DFT results

Calculations on intermetallic Au4CuZnGa2 in P4/mmm (on the lattice of Rh4CuZnGa2) with HSE06 yield a density of states within about 0.2 eV of the Fermi level of 0.168 states/eV per atom.
Calculations on Ag2CuS4Sb in I-42m with HSE12 yield a theoretical band gap of 1.02 eV.
With vdW-DF2, we obtain for titanium thallium nitride (Ti2TlN) in R3m (remark: doubtful: it includes the strain energy of another functional's geometry) an energy of formation of -0.80 eV per atom.
With HSE06, we obtain for cesium lanthanum cadmium chloride (CsLaCdCl6) in P312 (remark: doubtful) a hole mass (harmonic mean over directions) of 5.972 m_e.